Calculated properties

With HSE06, we obtain for CaScSe2 (P4/mmm, #123) (remark: doubtful: it includes the strain energy of another functional's geometry) a formation enthalpy of -1.88 eV per atom. Calculations on Y2Ni2Te (P-6m2) with HSE06 yield a formation enthalpy of -0.85 eV per atom. With SCAN+rVV10, we obtain for Zn3CoN (P4/mmm, #123) a formation enthalpy of 0.28 eV per atom. Calculations on Ti6PdCu (Pm-3, #200) with optPBE-vdW yield a formation enthalpy of -0.20 eV per atom. With PBEsol, we obtain for Y3NbN4 (Cmmm, #65) a formation enthalpy of -1.69 eV per atom. Calculations on Sc4GaPS2 (P2/m, #10) with PET-OMat-S (machine-learned potential) yield a formation enthalpy of -1.44 eV per atom. Calculations on CsRbSbF5 (Amm2, #38) with LDA (remark: doubtful: it includes the strain energy of another functional's geometry) yield a formation enthalpy of -2.81 eV per atom. Calculations on Zr2MnZn3 (R-3m) with PBEsol yield a formation enthalpy of -0.25 eV per atom. With PBEsol+D3(BJ), we obtain for Cu2CdSnS2Te2 (C2, #5) (remark: doubtful: it includes the strain energy of another functional's geometry) a formation enthalpy of -0.25 eV per atom. With PET-OMat-S (machine-learned potential), we obtain for Au7Ga (Fm-3m, #225) a formation enthalpy of -0.05 eV per atom. With rSCAN, we obtain for CsSnSe3 (P-1, #2) (remark: doubtful: it includes the strain energy of another functional's geometry) a formation enthalpy of -0.79 eV per atom. Calculations on TaWN2 (Pmn21, #31) with LAK (remark: doubtful: it includes the strain energy of another functional's geometry) yield a formation enthalpy of -0.43 eV per atom.